Simulation summary

Within rMS-RPBEl, a neutral B interstitial in Mg5LaY2 (I4/mmm) (40-atom cell, from the pure elements) (remark: doubtful: it includes the strain energy of another functional's geometry) is found to have a defect formation enthalpy ΔHf of 0.31 eV.
The (10-10) surface plane of V₂Nb (P6₃/mmc, No. 194) (13.1 Å thick) was studied in DFT-HSE06, where its WF equals 3.87 eV.
Within DFT-HSE06, Hf(Gd) in M-type TaGdO₄ (sublattice concentration 1/4) is found to have a computed largest spacing between adjacent energy levels near the Fermi level of 4.463 eV, a computed highest occupied to lowest unoccupied eigenvalue gap of 0.544 eV, a net magnetic moment of the simulation cell (spin only) of 20 μ_B and a largest atomic spin magnetic moment of 6.933 μ_B.
Na₈Rb₂Cs₂AsP₃ (Fmm2, No. 42) was studied in WC, where its computed band gap Eg equals 0.18 eV.
Within vdW-DF3-opt1, Cu4Al (P-3m1) is found to have a computed band gap Eg of 0.00 eV.
Co substituting for Ni (5-fold site) in SrNi2Ga2 (Cmme) (1 in 12) was studied in DFT-PBEsol, where its substitutional energy equals 0.60 eV.
Hᵢ× in Ag₂PO₄ (I4/mmm, No. 139) (supercell of 28 atoms) was studied in DFT-r2SCAN, where its maximum atomic displacement in the host lattice equals 1.919 Å.
Zn substituting for Zr in ZrGeO4 (I41/a) (1 in 8) was studied in DFT-PBEsol, where its substitutional energy equals 10.99 eV.
Ru₂HfGe (Fm-3m, No. 225) was studied in r2SCAN+SOC (remark: doubtful: it includes the strain energy of another functional's geometry), where its formation energy from the elements equals -0.70 eV/atom.
Al₂In₆Ba (P4/mmm, No. 123) was studied in DFT-r2SCAN, where its N(E) within ~0.4 eV of EF equals 0.498 states/eV per atom and its highest phonon frequency at q = 0 for the cell used in the calculation equals 292.4 cm-1.
La(Pd)× (site 1 of 3) in InZn₃Pd₄La₂ (P-4m2, No. 115) (supercell of 30 atoms) was studied in r2SCAN+SOC, where its N(E) within ~0.4 eV of EF equals 0.615 states/eV per atom.
V(Zn)× (site 2 of 8) in Zn₂SeTe (R3m, No. 160) (supercell of 48 atoms) was studied in DFT-PBEsol, where its computed largest spacing between adjacent energy levels near the Fermi level equals 0.511 eV and its computed highest occupied to lowest unoccupied eigenvalue gap equals 0.000 eV. Measurements on undoped ZnSe0.5Te0.5 (alloy, F-43m) find a band gap of 2.3 eV.
MoTiHf₆C₆N₂ (Imm2, No. 44) was studied in MS-PBEl, where its computed band gap Eg equals 0.00 eV.
The (11-20) surface of PtAuBi2 (R-3m) (8.0 Å film) was studied in r2SCAN+rVV10, where its WF equals 4.43 eV.
Y₄SbBi₃ (P2/c, No. 13) was studied in DFT (LDA) (remark: doubtful), where its N(E) within ~0.4 eV of EF equals 0.160 states/eV per atom.
The (11-20) surface of BaCaS2 (P63/mmc) (4.2 Å film) was studied in DFT-HSE06, where its computed min. direct gap equals 3.174 eV.